InSb3S2Te4 (Pm, #6)
functional: HSE06+D3
computed band gap: 0.69 eV

LiCaGaF6 (P312), (11-20) surface, 10.2 Å film
functional: r²SCAN
valence band maximum below the vacuum level: 8.85 eV

Zn12SbAs7O24 (P1, #1)
functional: PBEsol
average electron effective mass: 2.48 m_e

NiCu, (001) film, about 12 Å thick, with Mn for the outermost Cu
functional: r²SCAN
workfunction: 4.47 eV

Cu2VS4, P substituting for S in a sheet, 1 in 16
functional: r²SCAN
density of states within about 0.4 eV of the Fermi energy: 0.342 states/eV per atom

InGa2TeSe2 (Cm, #8), 2D slab, 2 layers
functional: r2SCAN+D3(BJ)-ATM
reciprocal of the direction-averaged inverse hole effective mass: 0.282 m_e

WFeIr2 (I4/mmm, #139)
functional: LDA+SOC
net spin moment: 0.43 μB/atom

ScPtSn (F-43m)
functional: HSE06
computed band gap: 0.00 eV

Ni3Cu2Al (P-3, #147), neutral Al-site vacancy, 36-atom cell
functional: r2SCAN+rVV10
density of states within about 0.4 eV of the Fermi energy: 0.750 states/eV per atom
spin polarization near EF: -41.47 %
net spin magnetisation per cell: 5.24 μB
max. atomic spin moment ms: 0.439 μB

CoAuIn(11-20) (P3m1, #156), 4.4 Å film
functional: r²SCAN
net spin moment: 0.63 μB/atom

Ba3Au4In2 (C2/m, #12)
functional: PBEsol
formation enthalpy: -0.63 eV/atom

HoAu2Si2(100) (I4/mmm, #139), 4.2 Å film
functional: PBEsol
average nearest-neighbor distance: 2.591 Å
geometric slab thickness excluding atomic radii: 2.179 Å
minimum atomic pair distance r_min: 2.475 Å

In4N2PAs (P-42m, #111), neutral P-site vacancy, 32-atom cell, from the pure elements
functional: r²SCAN
energy of formation: 0.66 eV

HfZrO4 (I41/amd), (110) surface, 3.6 Å film
functional: LDA
valence band maximum below the vacuum level: 6.04 eV

Y4Zn3Sn (R-3m), (10-10) surface, 7.3 Å film
functional: r²SCAN
surface energy σ: 1.20 J m-2

cubic Rb3Bi
functional: SevenNet-0 (machine-learned potential)
volume per atom: 47.1 Å³ per atom

NbIr3(10-10) (P63/mmc, #194), 9.6 Å film
functional: rVV10+SOC
workfunction: 4.90 eV

Sc2Hf3NbN6 (C2/m, #12), C substitutional on N (site 1 of 2), 1 in 18
functional: MACE-MPA-0 (machine-learned potential)
substitution energy: 1.58 eV

AgCd2GaTe4 (I-42m, #121), Sn substitutional on Ga, 1 in 4
functional: HSE06
computed largest Eg near the Fermi energy: 0.768 eV
computed E_LUMO − E_HOMO: 0.000 eV

In5SnSbAs2Te (P1)
functional: PET-OMat-S (machine-learned potential)
aggregate shear-wave velocity VS: 1.877 km s⁻¹
θD^el: 192.0 K

MgCu4Zn3 (P4/mmm, #123), neutral Cu-site vacancy, 32-atom cell, from the pure elements
functional: HSE06
remark: doubtful: it includes the strain energy of another functional's geometry
energy of formation: 0.42 eV

VHf2NbC4 (P-1, #2)
functional: MGGAC
density of states within about 0.4 eV of the Fermi energy: 0.367 states/eV per atom

Mg2Cu3Ge (R-3m, #166), neutral B interstitial, 24-atom cell, from the pure elements
functional: r²SCAN
energy of formation: 2.62 eV

Zr6IrSb2 (P31m, #157), neutral Sb-site vacancy, 27-atom cell, from the pure elements
functional: LDA
remark: doubtful: it includes the strain energy of another functional's geometry
energy of formation: 4.78 eV